the reaction SiCl* → Cl* + Si* on Sc/Si-terminated ScSi(010) (axes c < a < b) was studied in RPBE//rev-vdW-DF2 (remark: a bond is so stretched that an adsorbate may be little more than its pieces; the top lies below the separated reactants or products), where its activation barrier from the adsorbed reactant equals -0.04 eV.
Within r²SCAN+rVV10//rev-vdW-DF2, Ta(NH3)Cl3* dissociation into TaCl3* + NH3* on the nitrogen-terminated (10-11) surface of ε-TaN (remark: the same calculation in rev-vdW-DF2 missed its lab check) is found to have an activation barrier from the adsorbed reactant of 0.97 eV.
Within optB88-vdW//rev-vdW-DF2, the reaction SiFI3* → SiFI2* + I* on Si-terminated Mo3Si(110) (remark: the same calculation in rev-vdW-DF2 missed its lab check; the barrier may be too low, as DFT didn't follow the whole path) is found to have an activation barrier from the adsorbed reactant of 0.14 eV and an energy of the transition state relative to the gas-phase reactant of -2.22 eV.
Within r²SCAN+rVV10//rev-vdW-DF2, Mo(PF2)2(PF3)3* → Mo(PF2)(PF3)3* + PF2* on Mo(110) (remark: the same calculation in rev-vdW-DF2 missed its lab check; a bond is so stretched that an adsorbate may be little more than its pieces; the path may not begin at the reactant's pose) is found to have an activation barrier from the adsorbed reactant of 0.40 eV.